* monoclinic NaPbB5O9 (P2_1/c), V_Pb center: r²SCAN with HSE06 band edges N_unpaired (q = -1) 1, N_unpaired (q = -2) 0.00